1. NH₂/NH-terminated amorphous Si₃N₄ (4.3 NH₂/nm², 4.3 NH/nm²), reaction N-H* + SiH(NMe2)3 → N-SiH(NMe2)2* + HNMe2 (SiH(NMe2)3 = tris(dimethylamino)silane), 1.16 nm² of surface per supercell: r2SCAN+rVV10 (remark: one patch of a glass that a learned potential made; the slab has a lower form) q_Bader of the reacting H atom at the transition state 0.51 e, q_Bader of the reacting Si atom at the transition state 3.07 e
2. TiN(111) capped by 1 ML O in the next-layer N positions, with one in three O bearing H, reaction O-H* + HfCl4 → O-HfCl3* + HCl at a full inhibitor layer of trimethoxy(propyl)silane (bound by Si(nPr)(OMe)3 + H* → SiC5H13O2* + CH4O; 1.8 per nm²), 1.62 nm² of surface per supercell: r2SCAN+rVV10 (remark: an unconfirmed saddle) q_Bader of the reacting H atom at the transition state 0.45 e, q_Bader of the reacting Hf atom at the transition state 2.53 e, q_Bader of the reacting Cl atom at the transition state -0.44 e
3. amorphous HfO2 with 6.7 OH per nm², reaction O-H* + AlEt3 → O-AlEt2* + C2H6 (first ligand exchange), 1.19 nm² cell: r2SCAN+rVV10 (remark: one patch of a glass that a learned potential made) Bader charge of reacting H (TS) 0.47 e, Bader charge of reacting Al (TS) 2.42 e, Bader charge of reacting C (TS) -0.59 e
4. amorphous SiO₂ surface with an OH density of 4.1 nm⁻², reaction O-H* + LaCp3 → O-La(C5H5)2* + CpH (LaCp3 = tris(cyclopentadienyl)lanthanum), 1.45 nm² of surface per supercell: r2SCAN+rVV10 (remark: one patch of a glass that a learned potential made; the slab has a lower form) q_Bader of the reacting H atom at the transition state 0.44 e, q_Bader of the reacting La atom at the transition state 1.96 e
5. bare anatase TiO2(101), etch step *OH + *OH → *O + H2O(g) (H2O forming from OH and a neighbouring OH; once the site has reacted with 2 HCl), 1.16 nm² cell: r2SCAN+rVV10 q_Bader(H, reacting atom) at the TS 0.64 e
6. hydroxylated m-ZrO₂(1̄11), bridging OH coverage 4.5 nm⁻², reaction O-H* + MoOCl4 → O-MoOCl3* + HCl, 1.33 nm² of surface per supercell: r2SCAN+rVV10 q_Bader of the reacting H atom at the transition state 0.60 e, q_Bader of the reacting Mo atom at the transition state 2.55 e, q_Bader of the reacting Cl atom at the transition state -0.63 e